DFT results

optB88-vdW//rev-vdW-DF2 gives the reaction Ru(tmm)(CO)3* → Ru(tmm)(CO)2* + CO* on Ru(0001) precovered with 10.1 O per nm² (1.59 nm² cell, tmm: trimethylenemethane) (remark: the same calculation in rev-vdW-DF2 missed its lab check on clean surfaces' barriers) a forward activation barrier from the adsorbed reactant of 0.26 eV and a transition-state energy relative to the gas-phase reactant of -1.19 eV. r2SCAN+rVV10//rev-vdW-DF2 predicts that the elementary step MoF4* + * → MoF3* + F* on Mo(110) (remark: the same calculation in rev-vdW-DF2 missed its lab check) has a forward activation barrier from the adsorbed reactant of 0.53 eV.